DFT results

* gaseous TaCl4(dmae), name: tetrachloro(2-dimethylaminoethoxo)tantalum: binary-encounter-Bethe (BEB) theory on Hartree-Fock orbitals with an ωB97M-V threshold (remark: not checked against measurements; Hartree-Fock's electronic state may differ from DFT's) total electron ionization cross section at 12 eV 0.263 Å², total electron ionization cross section at 15 eV 2.65 Å², total electron ionization cross section at 20 eV 8.89 Å², total electron ionization cross section at 30 eV 18.2 Å², total electron ionization cross section at 50 eV 26.4 Å², total electron ionization cross section at 70 eV 28.4 Å²
* gaseous SiOCl, name: chlorooxosilicon: binary-encounter-Bethe (BEB) theory on Hartree-Fock orbitals with an ωB97M-V threshold (remark: not checked against measurements) total electron ionization cross section at 12 eV 0.122 Å², total electron ionization cross section at 15 eV 0.649 Å², total electron ionization cross section at 20 eV 2.27 Å², total electron ionization cross section at 30 eV 4.59 Å², total electron ionization cross section at 50 eV 6.53 Å², total electron ionization cross section at 70 eV 6.99 Å²